Al3Cu2FeHfZr2 (Amm2, No. 38) by DFT (r2SCAN) → Hf 5d projected DOS at the Fermi level (states/eV per Hf atom) 1.15, Zr 4d projected DOS at the Fermi level (states/eV per Zr atom) 1.10, Fe 3d projected DOS at the Fermi level (states/eV per Fe atom) 1.16, Cu 3d projected DOS at the Fermi level (states/eV per Cu atom) 0.19, Al 3p projected DOS at the Fermi level (states/eV per Al atom) 0.37
Ga2La3Ru2 (P2_1/m, No. 11) by DFT (r2SCAN) → La 5d projected DOS at the Fermi level (states/eV per La atom) 0.62, La 4f projected DOS at the Fermi level (states/eV per La atom) 0.090, Ru 4d projected DOS at the Fermi level (states/eV per Ru atom) 0.68, Ga 4s projected DOS at the Fermi level (states/eV per Ga atom) 0.047, Ga 4p projected DOS at the Fermi level (states/eV per Ga atom) 0.62
CuSbS (Pmn21) by DFT (r2SCAN) → Cu 3d projected DOS at the Fermi level (states/eV per Cu atom) 0.18, Sb 5s projected DOS at the Fermi level (states/eV per Sb atom) 0.027, Sb 5p projected DOS at the Fermi level (states/eV per Sb atom) 0.58, S 3p projected DOS at the Fermi level (states/eV per S atom) 0.16
CaLaIrPd (F-43m) by DFT (r2SCAN) → Ca 3d projected DOS at the Fermi level (states/eV per Ca atom) 0.11, La 5d projected DOS at the Fermi level (states/eV per La atom) 0.19, La 4f projected DOS at the Fermi level (states/eV per La atom) 0.022, Ir 5d projected DOS at the Fermi level (states/eV per Ir atom) 0.20, Pd 4d projected DOS at the Fermi level (states/eV per Pd atom) 0.080